DFT results

| formula | method | Pd-O distance to the leaving ligand in the reactant [Å] | total Wiberg-Mayer bond order to the leaving ligand | Bader charge on the leaving ligand in the reactant [e] | electronic dissociation energy to unrelaxed fragments [kJ/mol] |
|---|---|---|---|---|---|
| gas-phase reaction Pd(OAc)2 → Pd(OAc) + OAc | PBE0-D3(BJ) | 2.031 | 0.80 | -0.47 | 362 |